When a (100)-oriented Sr2ZnSb2 surface (Cmc21) (4.6 Å film) is calculated with DFT-PBEsol, the computed E_gap is 1.2 eV.